Computed values

Crystal & System & Theory & Remark & Result \\
\hline
pair of neutral Y atoms in vacuum & lowest electronic state found, interaction energy divided by the bare nuclear Coulomb repulsion & scalar-relativistic r2SCAN & not checked against measurements & Coulomb screening factor for atoms 0.7 Å apart 0.0241; Coulomb screening factor for atoms 0.8 Å apart 0.0175; Coulomb screening factor for atoms 0.9 Å apart 0.0128; Coulomb screening factor for atoms 1 Å apart 0.00933; Coulomb screening factor for atoms 1.1 Å apart 0.00683; Coulomb screening factor for atoms 1.2 Å apart 0.00495 \\
isolated Ti⁰–Zn⁰ atom pair & lowest electronic state found, interaction energy divided by the bare nuclear Coulomb repulsion & scalar-relativistic r2SCAN & not checked against measurements & Coulomb screening factor for atoms 0.2 Å apart 0.252; Coulomb screening factor for atoms 0.25 Å apart 0.191; Coulomb screening factor for atoms 0.3 Å apart 0.148; Coulomb screening factor for atoms 0.35 Å apart 0.118; Coulomb screening factor for atoms 0.4 Å apart 0.0960; Coulomb screening factor for atoms 0.45 Å apart 0.0773 \\
isolated He⁰–Cr⁰ atom pair & lowest electronic state found, interaction energy divided by the bare nuclear Coulomb repulsion & scalar-relativistic r2SCAN & not checked against measurements & Coulomb screening factor for atoms 1.2 Å apart 0.00966; Coulomb screening factor for atoms 1.3 Å apart 0.00682; Coulomb screening factor for atoms 1.4 Å apart 0.00486; Coulomb screening factor for atoms 1.5 Å apart 0.00353; Coulomb screening factor for atoms 1.6 Å apart 0.00264; Coulomb screening factor for atoms 1.8 Å apart 0.00162 \\
isolated Rb⁰–Hg⁰ atom pair & lowest electronic state found, interaction energy divided by the bare nuclear Coulomb repulsion & scalar-relativistic r2SCAN & not checked against measurements & Coulomb screening factor for atoms 0.8 Å apart 0.0126; Coulomb screening factor for atoms 0.9 Å apart 0.00873; Coulomb screening factor for atoms 1 Å apart 0.00610; Coulomb screening factor for atoms 1.1 Å apart 0.00433; Coulomb screening factor for atoms 1.2 Å apart 0.00311; Coulomb screening factor for atoms 1.3 Å apart 0.00227 \\
isolated Cl⁰–W⁰ atom pair & lowest electronic state found, interaction energy divided by the bare nuclear Coulomb repulsion & scalar-relativistic r2SCAN & not checked against measurements & Coulomb screening factor for atoms 0.7 Å apart 0.0214; Coulomb screening factor for atoms 0.8 Å apart 0.0150; Coulomb screening factor for atoms 0.9 Å apart 0.0104 \\
isolated Mo⁰–Hf⁰ atom pair & lowest electronic state found, interaction energy divided by the bare nuclear Coulomb repulsion & scalar-relativistic r2SCAN & not checked against measurements & Coulomb screening factor for atoms 0.8 Å apart 0.0109; Coulomb screening factor for atoms 0.9 Å apart 0.00723; Coulomb screening factor for atoms 1 Å apart 0.00478 \\
an isolated pair of neutral Li and S atoms & lowest electronic state found, the interaction energy over the bare nuclei's repulsion & scalar-relativistic r2SCAN & not checked against measurements & Coulomb screening factor for atoms 0.6 Å apart 0.0800; Coulomb screening factor for atoms 0.7 Å apart 0.0567; Coulomb screening factor for atoms 0.8 Å apart 0.0419; Coulomb screening factor for atoms 0.9 Å apart 0.0321; Coulomb screening factor for atoms 1 Å apart 0.0247; Coulomb screening factor for atoms 1.1 Å apart 0.0181 \\
isolated B⁰–Cr⁰ atom pair & lowest electronic state found, interaction energy divided by the bare nuclear Coulomb repulsion & scalar-relativistic r2SCAN & not checked against measurements & Coulomb screening factor for atoms 0.1 Å apart 0.507; Coulomb screening factor for atoms 0.125 Å apart 0.445; Coulomb screening factor for atoms 0.15 Å apart 0.393; Coulomb screening factor for atoms 0.2 Å apart 0.307; Coulomb screening factor for atoms 0.25 Å apart 0.239; Coulomb screening factor for atoms 0.3 Å apart 0.188 \\
isolated F⁰–Sc⁰ atom pair & lowest electronic state found, interaction energy divided by the bare nuclear Coulomb repulsion & scalar-relativistic r2SCAN & not checked against measurements & Coulomb screening factor for atoms 0.9 Å apart 0.0157; Coulomb screening factor for atoms 1 Å apart 0.0104; Coulomb screening factor for atoms 1.1 Å apart 0.00630; Coulomb screening factor for atoms 1.2 Å apart 0.00311; Coulomb screening factor for atoms 1.3 Å apart 0.000660; Coulomb screening factor for atoms 1.4 Å apart -0.00115 \\
isolated Rh⁰–Ba⁰ atom pair & lowest electronic state found, interaction energy divided by the bare nuclear Coulomb repulsion & scalar-relativistic r2SCAN & not checked against measurements & Coulomb screening factor for atoms 0.35 Å apart 0.0887; Coulomb screening factor for atoms 0.4 Å apart 0.0702; Coulomb screening factor for atoms 0.45 Å apart 0.0571; Coulomb screening factor for atoms 0.5 Å apart 0.0469; Coulomb screening factor for atoms 0.6 Å apart 0.0317; Coulomb screening factor for atoms 0.7 Å apart 0.0214 \\
isolated Ti⁰–Bi⁰ atom pair & lowest electronic state found, interaction energy divided by the bare nuclear Coulomb repulsion & scalar-relativistic r2SCAN & not checked against measurements & Coulomb screening factor for atoms 0.3 Å apart 0.117; Coulomb screening factor for atoms 0.35 Å apart 0.0911; Coulomb screening factor for atoms 0.4 Å apart 0.0714; Coulomb screening factor for atoms 0.45 Å apart 0.0569; Coulomb screening factor for atoms 0.5 Å apart 0.0462; Coulomb screening factor for atoms 0.6 Å apart 0.0310 \\
isolated Cs⁰–Au⁰ atom pair & lowest electronic state found, interaction energy divided by the bare nuclear Coulomb repulsion & scalar-relativistic r2SCAN & not checked against measurements & Coulomb screening factor for atoms 1.5 Å apart 0.000949; Coulomb screening factor for atoms 1.6 Å apart 0.000654; Coulomb screening factor for atoms 1.8 Å apart 0.000287; Coulomb screening factor for atoms 2 Å apart 9.52e-05; Coulomb screening factor for atoms 2.2 Å apart -8.87e-06; Coulomb screening factor for atoms 2.4 Å apart -6.87e-05 \\
isolated P⁰–La⁰ atom pair & lowest electronic state found, interaction energy divided by the bare nuclear Coulomb repulsion & scalar-relativistic r2SCAN & not checked against measurements & Coulomb screening factor for atoms 0.6 Å apart 0.0421; Coulomb screening factor for atoms 0.7 Å apart 0.0295; Coulomb screening factor for atoms 0.8 Å apart 0.0214; Coulomb screening factor for atoms 0.9 Å apart 0.0164 \\
isolated C⁰–As⁰ atom pair & lowest electronic state found, interaction energy divided by the bare nuclear Coulomb repulsion & scalar-relativistic r2SCAN & not checked against measurements & Coulomb screening factor for atoms 0.125 Å apart 0.414; Coulomb screening factor for atoms 0.15 Å apart 0.358; Coulomb screening factor for atoms 0.2 Å apart 0.271; Coulomb screening factor for atoms 0.25 Å apart 0.213; Coulomb screening factor for atoms 0.3 Å apart 0.174; Coulomb screening factor for atoms 0.35 Å apart 0.142 \\
an isolated pair of neutral Co and Mo atoms & lowest electronic state found, the interaction energy over the bare nuclei's repulsion & scalar-relativistic r2SCAN & not checked against measurements; r2SCAN's free Co atom has a configuration that isn't the lowest in CCSD(T) & Coulomb screening factor for atoms 1.5 Å apart 0.000477; Coulomb screening factor for atoms 1.6 Å apart 0.000225; Coulomb screening factor for atoms 1.8 Å apart -1.06e-05; Coulomb screening factor for atoms 2 Å apart -0.000114 \\
isolated C⁰–Cr⁰ atom pair & lowest electronic state found, interaction energy divided by the bare nuclear Coulomb repulsion & scalar-relativistic r2SCAN & not checked against measurements & Coulomb screening factor for atoms 0.8 Å apart 0.0211; Coulomb screening factor for atoms 0.9 Å apart 0.0127; Coulomb screening factor for atoms 1 Å apart 0.00729; Coulomb screening factor for atoms 1.1 Å apart 0.00370; Coulomb screening factor for atoms 1.2 Å apart 0.00127; Coulomb screening factor for atoms 1.3 Å apart -0.000345 \\
isolated Mo⁰–Ir⁰ atom pair & lowest electronic state found, interaction energy divided by the bare nuclear Coulomb repulsion & scalar-relativistic r2SCAN & not checked against measurements & Coulomb screening factor for atoms 0.8 Å apart 0.0114; Coulomb screening factor for atoms 0.9 Å apart 0.00758; Coulomb screening factor for atoms 1 Å apart 0.00503 \\
isolated Rb⁰–La⁰ atom pair & lowest electronic state found, interaction energy divided by the bare nuclear Coulomb repulsion & scalar-relativistic r2SCAN & not checked against measurements; r2SCAN's free La atom has a configuration that isn't the lowest in CCSD(T) & Coulomb screening factor for atoms 1.1 Å apart 0.00657; Coulomb screening factor for atoms 1.2 Å apart 0.00502; Coulomb screening factor for atoms 1.3 Å apart 0.00382; Coulomb screening factor for atoms 1.4 Å apart 0.00290; Coulomb screening factor for atoms 1.5 Å apart 0.00220; Coulomb screening factor for atoms 1.6 Å apart 0.00167 \\
isolated Xe⁰–W⁰ atom pair & lowest electronic state found, interaction energy divided by the bare nuclear Coulomb repulsion & scalar-relativistic r2SCAN & not checked against measurements; lacks spin-orbit coupling, which matters here & Coulomb screening factor for atoms 2 Å apart 0.000230; Coulomb screening factor for atoms 2.2 Å apart 0.000125; Coulomb screening factor for atoms 2.4 Å apart 6.06e-05; Coulomb screening factor for atoms 2.6 Å apart 2.8e-05; Coulomb screening factor for atoms 2.8 Å apart 1.18e-05; Coulomb screening factor for atoms 3 Å apart 3.73e-06 \\
isolated P⁰–Os⁰ atom pair & lowest electronic state found, interaction energy divided by the bare nuclear Coulomb repulsion & scalar-relativistic r2SCAN & not checked against measurements; lacks spin-orbit coupling, which matters here & Coulomb screening factor for atoms 1.5 Å apart 0.000606; Coulomb screening factor for atoms 1.6 Å apart 0.000153; Coulomb screening factor for atoms 1.8 Å apart -0.000352; Coulomb screening factor for atoms 2 Å apart -0.000516 \\
an isolated pair of neutral Ar and Cs atoms & lowest electronic state found, the interaction energy over the bare nuclei's repulsion & scalar-relativistic r2SCAN & not checked against measurements & Coulomb screening factor for atoms 3.25 Å apart 2.85e-05; Coulomb screening factor for atoms 3.5 Å apart 1.44e-05; Coulomb screening factor for atoms 3.75 Å apart 8.24e-06 \\
isolated Zn⁰–Os⁰ atom pair & lowest electronic state found, interaction energy divided by the bare nuclear Coulomb repulsion & scalar-relativistic r2SCAN & not checked against measurements & Coulomb screening factor for atoms 0.8 Å apart 0.0109; Coulomb screening factor for atoms 0.9 Å apart 0.00731 \\
isolated Cu⁰–Sb⁰ atom pair & lowest electronic state found, interaction energy divided by the bare nuclear Coulomb repulsion & scalar-relativistic r2SCAN & not checked against measurements & Coulomb screening factor for atoms 2.2 Å apart -0.000211 \\
isolated N⁰–Tc⁰ atom pair & lowest electronic state found, interaction energy divided by the bare nuclear Coulomb repulsion & scalar-relativistic r2SCAN & not checked against measurements; r2SCAN's free Tc atom has a configuration that isn't the lowest in CCSD(T) & Coulomb screening factor for atoms 1.3 Å apart -0.000278; Coulomb screening factor for atoms 1.4 Å apart -0.00118 \\